DFT results

Formula	Case	Functional	Remark	σ of the defect formation energy E^f over all sampled sites for q = -1 [eV]
Cl interstitial in amorphous Ga-Zn-O (Ga:Zn = 2:1)	EF = E_CBM, μ = ½E(Cl2)	HSE06 (relaxed in HSE06)	a learned potential made the glass; not checked against measurements	0.50